The reaction O-H* + SnMe4 → O-SnMe3* + CH4 (first ligand exchange) on α-cristobalite SiO2(101) with 4.9 single silanols per nm² (1.63 nm² cell) was studied in r²SCAN+rVV10, where its vacuum-aligned highest occupied eigenvalue of the slab in the final state without any gas-phase product equals -6.98 eV, its vacuum-referenced LUMO level of the slab after the step and desorption of any gaseous product equals -1.24 eV and its Δμ$_{z}$ per cell (z outward, surface after the step minus surface before, any gaseous product removed) equals 0.42 e Å.